Simulation summary

compound & space group & system & theory & result \\
\hline
Cr$_5$Mo$_2$ & I4/mmm, tetragonal & - & PET-OMat-S (machine-learned potential) & average volume per atom 12.9 Å³ per atom \\
V$_3$Pd$_2$Pt & P4/mmm, tetragonal & +2.4% [110] uniaxial strain & DFT (PBEsol) & computed E$_g$ 0.00 eV \\